Simulation summary

Compound & Symmetry & System & Method & Mean density of states in a window of roughly ±0.4 eV centred on E_F [states/eV per atom] \\
\hline
Al5Co2Ti & I4/mmm & cobalt-site nickel (NiCo), on 1 of 8 sublattice sites & HSE06 & 0.278 \\